Simulation summary

r2SCAN+rVV10 gives Hf2TlGeTe2 in P6_3/mmc a volume of 26.0 Å³/atom.

r²SCAN predicts that TaPtBaTlO6 in F-43m has a calculated energy band gap of 0.54 eV.

GGA-PBEsol gives Li2Hf3N4 in R-3m a magnetic moment of 0.00 μ_B/atom.

r²SCAN predicts that interstitial Cu in Mg2ZrSn2Se8 in P212121 has a V(host + one Cu atom) − V(host) of 6.6 Å^3 and a net spin moment change of the simulation cell after inserting one copper atom of 0.00 μB.